{"compound": "Mn4GaC2As", "space_group": "P-6m2", "system": "no spin", "method": "BEEF-vdW", "density of states within about 0.2 eV of the Fermi energy [states/eV per atom]": 1.178, "energy relative to the FM-initialized state [meV per Mn atom]": 217.0}